First-principles data

When Ti4GaC3 [P63/mmc] is calculated with r2SCAN, the root-mean-square Fermi velocity is 4.58 10⁵ m/s, the plasma frequency along a is 3.66 eV, the plasma frequency along b is 3.66 eV and the plasma frequency along c is 1.64 eV.
We ran r2SCAN on cubic RbBaBiInO$_6$ [F$\bar{4}$3m, no. 216] and found that its root-mean-square Fermi velocity is 1.37 10⁵ m/s, its plasma frequency along a is 1.28 eV, its plasma frequency along b is 1.28 eV and its plasma frequency along c is 1.28 eV.
We ran r2SCAN on L21 CuAuZn$_2$ and found that its root-mean-square Fermi velocity is 14.31 10⁵ m/s, its plasma frequency along a is 9.37 eV, its plasma frequency along b is 9.37 eV and its plasma frequency along c is 9.37 eV.
When AlB2-type LuB$_2$ is calculated with r2SCAN, the root-mean-square Fermi velocity is 7.45 10⁵ m/s, the plasma frequency along a is 5.93 eV, the plasma frequency along b is 5.93 eV and the plasma frequency along c is 5.67 eV.
We ran r2SCAN on CsCl-type IrAl and found that its root-mean-square Fermi velocity is 7.38 10⁵ m/s, its plasma frequency along a is 4.38 eV, its plasma frequency along b is 4.38 eV and its plasma frequency along c is 4.38 eV.
When orthorhombic Cu$_3$Zn$_2$Ga [Pmma, no. 51] is calculated with r2SCAN, the root-mean-square Fermi velocity is 11.70 10⁵ m/s, the plasma frequency along a is 8.72 eV, the plasma frequency along b is 7.93 eV and the plasma frequency along c is 7.74 eV.
We ran r2SCAN on hexagonal Sc$_3$HfN$_4$ [P6$_3$/mmc, no. 194] and found that its root-mean-square Fermi velocity is 3.40 10⁵ m/s, its plasma frequency along a is 3.07 eV, its plasma frequency along b is 3.07 eV and its plasma frequency along c is 1.59 eV.
We ran r2SCAN on hexagonal ScZr [P$\bar{6}$m2, no. 187] and found that its root-mean-square Fermi velocity is 2.86 10⁵ m/s, its plasma frequency along a is 3.38 eV, its plasma frequency along b is 3.38 eV and its plasma frequency along c is 3.20 eV.
We ran r2SCAN on hexagonal TlMoS$_2$ [P6$_3$/mmc, no. 194] and found that its root-mean-square Fermi velocity is 6.39 10⁵ m/s, its plasma frequency along a is 5.66 eV, its plasma frequency along b is 5.66 eV and its plasma frequency along c is 3.11 eV.
We ran r2SCAN on Cu3Zn [Pm-3m] and found that its root-mean-square Fermi velocity is 11.65 10⁵ m/s, its plasma frequency along a is 9.14 eV, its plasma frequency along b is 9.14 eV and its plasma frequency along c is 9.14 eV.
We ran r2SCAN on trigonal Sc$_3$Zr$_5$N [P3m1, no. 156] and found that its root-mean-square Fermi velocity is 2.07 10⁵ m/s, its plasma frequency along a is 1.72 eV, its plasma frequency along b is 1.72 eV and its plasma frequency along c is 2.63 eV.
We ran r2SCAN on hexagonal Li$_2$Ca$_3$N$_6$ [P6$_3$/mcm, no. 193] and found that its root-mean-square Fermi velocity is 3.89 10⁵ m/s.
When cubic LiAu$_2$Sn [Fm$\bar{3}$m, no. 225] is calculated with r2SCAN, the root-mean-square Fermi velocity is 11.30 10⁵ m/s, the plasma frequency along a is 7.01 eV, the plasma frequency along b is 7.01 eV and the plasma frequency along c is 7.01 eV.
When LiNb2O4 [P-3m1] is calculated with r2SCAN, the root-mean-square Fermi velocity is 2.86 10⁵ m/s.
When Heusler AgAuZn$_2$ is calculated with r2SCAN, the root-mean-square Fermi velocity is 14.87 10⁵ m/s, the plasma frequency along a is 9.28 eV, the plasma frequency along b is 9.28 eV and the plasma frequency along c is 9.28 eV.
We ran r2SCAN on cubic TcGe [P2$_1$3, no. 198] and found that its root-mean-square Fermi velocity is 2.50 10⁵ m/s, its plasma frequency along a is 2.91 eV, its plasma frequency along b is 2.91 eV and its plasma frequency along c is 2.91 eV.
When tetragonal PtSi$_2$ [P4/mmm, no. 123] is calculated with r2SCAN, the root-mean-square Fermi velocity is 8.50 10⁵ m/s, the plasma frequency along a is 5.71 eV, the plasma frequency along b is 5.71 eV and the plasma frequency along c is 5.79 eV.
We ran r2SCAN on rhombohedral Au$_4$Sb$_3$ [R$\bar{3}$m, no. 166] and found that its root-mean-square Fermi velocity is 11.12 10⁵ m/s, its plasma frequency along a is 8.33 eV, its plasma frequency along b is 8.33 eV and its plasma frequency along c is 7.43 eV.
We ran r2SCAN on cubic LiZn$_2$Ge [Fm$\bar{3}$m, no. 225] and found that its root-mean-square Fermi velocity is 10.36 10⁵ m/s, its plasma frequency along a is 8.07 eV, its plasma frequency along b is 8.07 eV and its plasma frequency along c is 8.07 eV.
We ran r2SCAN on Cu12Al17 [I-43m] and found that its root-mean-square Fermi velocity is 7.16 10⁵ m/s, its plasma frequency along a is 5.46 eV, its plasma frequency along b is 5.46 eV and its plasma frequency along c is 5.46 eV.
When tetragonal Y$_2$Au$_6$Cd [I4/mmm, no. 139] is calculated with r2SCAN, the root-mean-square Fermi velocity is 8.20 10⁵ m/s, the plasma frequency along a is 5.32 eV, the plasma frequency along b is 5.32 eV and the plasma frequency along c is 5.03 eV.
We ran r2SCAN on V4CrRu [Cmmm] and found that its root-mean-square Fermi velocity is 5.68 10⁵ m/s, its plasma frequency along a is 5.82 eV, its plasma frequency along b is 4.84 eV and its plasma frequency along c is 5.36 eV.
When KSrSi2O6 [Fm-3m] is calculated with r2SCAN, the root-mean-square Fermi velocity is 2.59 10⁵ m/s, the plasma frequency along a is 2.61 eV, the plasma frequency along b is 2.61 eV and the plasma frequency along c is 2.61 eV.
When rhombohedral Zr$_3$O$_2$ [R$\bar{3}$c, no. 167] is calculated with r2SCAN, the root-mean-square Fermi velocity is 3.04 10⁵ m/s, the plasma frequency along a is 1.46 eV, the plasma frequency along b is 1.46 eV and the plasma frequency along c is 1.92 eV.
We ran r2SCAN on orthorhombic Al$_3$Ge [Pmma, no. 51] and found that its root-mean-square Fermi velocity is 9.55 10⁵ m/s, its plasma frequency along a is 7.65 eV, its plasma frequency along b is 7.55 eV and its plasma frequency along c is 4.48 eV.
We ran r2SCAN on rhombohedral Sn$_2$BiSb$_4$ [R$\bar{3}$m, no. 166] and found that its root-mean-square Fermi velocity is 12.83 10⁵ m/s, its plasma frequency along a is 8.38 eV, its plasma frequency along b is 8.38 eV and its plasma frequency along c is 8.60 eV.
When rhombohedral Ta$_2$In$_2$CS$_2$ [R$\bar{3}$m, no. 166] is calculated with r2SCAN, the root-mean-square Fermi velocity is 8.45 10⁵ m/s, the plasma frequency along a is 6.74 eV, the plasma frequency along b is 6.74 eV and the plasma frequency along c is 2.89 eV.
When tetragonal Nb$_2$S [P4/nmm, no. 129] is calculated with r2SCAN, the root-mean-square Fermi velocity is 3.81 10⁵ m/s, the plasma frequency along a is 4.16 eV, the plasma frequency along b is 4.16 eV and the plasma frequency along c is 2.33 eV.
We ran r2SCAN on TiWN2 [P4/mmm] and found that its root-mean-square Fermi velocity is 7.31 10⁵ m/s, its plasma frequency along a is 8.81 eV, its plasma frequency along b is 8.81 eV and its plasma frequency along c is 8.26 eV.
We ran r2SCAN on Cu4CdSn [P63mc] and found that its root-mean-square Fermi velocity is 8.54 10⁵ m/s, its plasma frequency along a is 4.94 eV, its plasma frequency along b is 4.94 eV and its plasma frequency along c is 6.10 eV.
We ran r2SCAN on cubic Ba$_2$MgTaO$_6$ [Fm$\bar{3}$m, no. 225] and found that its root-mean-square Fermi velocity is 1.91 10⁵ m/s, its plasma frequency along a is 1.82 eV, its plasma frequency along b is 1.82 eV and its plasma frequency along c is 1.82 eV.
We ran r2SCAN on tetragonal Au$_5$Zn$_4$Al [P4/mmm, no. 123] and found that its root-mean-square Fermi velocity is 13.77 10⁵ m/s, its plasma frequency along a is 8.33 eV, its plasma frequency along b is 8.33 eV and its plasma frequency along c is 8.00 eV.